Calculated properties

At the HSE06 level, a substitutional Mn impurity at the Ni site (Mn_Ni) in hexagonal Ni₃Pt in P6₃/mmc (1 out of 18) (remark: doubtful: it includes the strain energy of another functional's geometry) shows a substitution energy E_sub of -0.59 eV.
At the PET-OMat-S (machine-learned potential) level, a substitutional Ru impurity at the vanadium site (Ru_V) in AlB2-type VB₂ (1 out of 8) shows a substitution energy E_sub of 2.90 eV.
At the HSE06 level, a substitutional Ni impurity at the Cu site (Ni_Cu) in hexagonal CuLaO₂ in P6₃/mmc (1 out of 8) (remark: doubtful: it includes the strain energy of another functional's geometry) shows a substitution energy E_sub of 0.32 eV.
According to PBEsol, a substitutional La impurity at the Sr site (La_Sr) in orthorhombic SnSrSeTe in Pmm2 (1 out of 8) has a substitution energy E_sub of 0.23 eV.
According to PET-OMat-S (machine-learned potential), a substitutional Mg impurity at the Ti site (Mg_Ti) in orthorhombic CuNi₂Ti in Pmmn (1 out of 8) has a substitution energy E_sub of 1.04 eV.
According to revTPSS, a substitutional Cu impurity at the Cr site (Cu_Cr) in cubic GaCr₄W in F4̄3m (1 out of 16) (remark: doubtful: it includes the strain energy of another functional's geometry) has a substitution energy E_sub of 1.21 eV.
According to r²SCAN+D4, a substitutional I impurity at the Se site (I_Se) (site 2 of 2) in triclinic In₂ZnS₂Se₂ in P1 (1 out of 10) (remark: doubtful: it includes the strain energy of another functional's geometry) has a substitution energy E_sub of 1.45 eV.
According to r²SCAN+rVV10, a substitutional Pb impurity at the P site (Pb_P) in monoclinic InNaP in C2/m (1 out of 12) has a substitution energy E_sub of 1.57 eV.
According to r2SCAN, a substitutional Bi impurity at the Pb site (Bi_Pb) in orthorhombic PbK₂O₃ in Cmc2₁ (1 out of 6) has a substitution energy E_sub of 0.11 eV.
At the r2SCAN level, a substitutional In impurity at the Sn site (In_Sn) in rhombohedral SnVO₂ in R3̄m (1 out of 7) (remark: doubtful: the cells may differ in a second way, such as a distortion that only some of them made, so their differences needn't come from the stated change) shows a substitution energy E_sub of -0.71 eV.
According to r2SCAN, a substitutional Ag impurity at the W site (Ag_W) in orthorhombic WBa₂O₅ in Pnma (1 out of 4) has a substitution energy E_sub of 12.94 eV.
At the r²SCAN+rVV10 level, a substitutional Mg impurity at the Mo site (Mg_Mo) (site 1 of 2) in β′-MoO₃ (1 out of 8) (remark: doubtful: it includes the strain energy of another functional's geometry) shows a substitution energy E_sub of 6.94 eV.
At the PET-OMat-S+D3(BJ) (machine-learned potential) level, a substitutional Hg impurity at the Al site (Hg_Al) (next to 1 Cl) in monoclinic ordered AlTeCl₀.₅I₀.₅ in Cm (1 out of 12) shows a substitution energy E_sub of 2.18 eV.
At the PBEsol level, a substitutional Pb impurity at the Sc site (Pb_Sc) in orthorhombic Sc₂SrO₄ in Cmcm (1 out of 12) shows a substitution energy E_sub of 7.54 eV.
According to r2SCAN, a substitutional Sn impurity at the Ge site (Sn_Ge) in wurtzite-derived MgGeN₂ (1 out of 8) has a substitution energy E_sub of 1.19 eV.
According to PBEsol, a substitutional Te impurity at the Nb site (Te_Nb) in tetragonal NbYO₄ in I4₁/a (1 out of 10) has a substitution energy E_sub of 7.11 eV.
According to PBEsol, F substituting for O (next to 2 Al, 1 Mg and 1 Zn) in MgZnAl4O8 in R3m (1 in 16) has a substitution energy E_sub of 2.11 eV.
At the optB88-vdW level, Cl substituting for S (site 5 of 5) in Mg2Pb5S5Se2 in Cm (1 in 15) (remark: doubtful: it includes the strain energy of another functional's geometry) shows a substitution energy E_sub of -0.28 eV.
According to r²SCAN+SOC, a substitutional Ca impurity at the Ba site (Ca_Ba) (site 2 of 2) in nine-layer rhombohedral RuBaO₃ (1 out of 6) (remark: doubtful: it includes the strain energy of another functional's geometry) has a substitution energy E_sub of 0.94 eV.
At the r2SCAN level, a substitutional In impurity at the Au site (In_Au) in rhombohedral Al₃AuSc₂ in R3̄m (1 out of 8) shows a substitution energy E_sub of 1.37 eV.
According to r2SCAN, a substitutional Ta impurity at the vanadium site (Ta_V) in A15 PtV₃ (1 out of 24) has a substitution energy E_sub of 0.20 eV.
According to r2SCAN, O substituting for N in CuCNS in P63mc (1 in 8) has a substitution energy E_sub of 0.55 eV.
At the r²SCAN+D3(BJ) level, Ge substituting for P (next to 4 Al) in GaAl5N3P3 in P3m1 (1 in 12) (remark: doubtful) shows a substitution energy E_sub of 2.32 eV.
At the HSE06 level, a substitutional Y impurity at the La site (Y_La) (next to 2 Si and 4 Te) in tetragonal La₅SiTe₄ in I4/m (1 out of 20) (remark: doubtful: it includes the strain energy of another functional's geometry) shows a substitution energy E_sub of 0.52 eV.
At the optB88-vdW level, a substitutional Br impurity at the Te site (Br_Te) in rhombohedral Sb₂Se₂Te in R3̄m (1 out of 7) (remark: doubtful: it includes the strain energy of another functional's geometry) shows a substitution energy E_sub of -0.69 eV.
According to r²SCAN+rVV10+SOC, Al substituting for Ge in GeSi5 in Pm (1 in 8) (remark: doubtful: it includes the strain energy of another functional's geometry) has a substitution energy E_sub of 0.60 eV.
According to HSE06, a substitutional Se impurity at the P site (Se_P) in hexagonal Ti₄N₂PSb in P6̄m2 (1 out of 4) (remark: doubtful: it includes the strain energy of another functional's geometry) has a substitution energy E_sub of -0.03 eV.
At the PBEsol level, a substitutional Ni impurity at the Cu site (Ni_Cu) (next to 4 Au, 4 Cu and 4 Zn) in orthorhombic Zn₃Cu₃Au₂ in Pmmm (1 out of 12) shows a substitution energy E_sub of 0.03 eV.
At the PET-OMat-S (machine-learned potential) level, a substitutional Sb impurity at the Se site (Sb_Se) in monoclinic Gd₅Se₂O₁₀Br₃ in C2/m (1 out of 4) shows a substitution energy E_sub of -1.04 eV.
At the PBEsol level, a substitutional Sn impurity at the As site (Sn_As) (next to 1 Ga and 3 In) in triclinic ordered In₂.₅Ga₀.₅N₂As in P1 (1 out of 4) shows a substitution energy E_sub of 1.40 eV.
At the MACE-MPA-0 (machine-learned potential) level, Si substituting for C in Ni3ZnC in Pm-3m (1 in 8) shows a substitution energy E_sub of 0.75 eV.
At the r2SCAN level, a substitutional Mg impurity at the Mn site (Mg_Mn) in Heusler SnCo₂Mn (1 out of 8) shows a substitution energy E_sub of 0.98 eV.